fluorinated (1̄11) face of monoclinic-phase HfO₂ carrying 18.3 fluorine atoms per square nanometer, surface Hf atom (bonded to 3 O and 4 F, and to F of the adsorbate; 2.2 Å below the adsorbate-free surface's top heavy atom) beside intact adsorbed WF6, adsorbed at a surface density of 0.76 × 10¹⁴ per cm² by r2SCAN ΔSCF on r2SCAN+rVV10 geometries (remark: its lab check passed, but had no case like this; the surface is metastable, as it has a lower form; its calibration, in a metal, may not carry over; a bond of the surface opens; less sure for a transition metal in a compound) => core-level Hf 4f7/2 binding energy (from the vacuum level of the adsorbate-free surface, calibrated to one measured line) 24.90 eV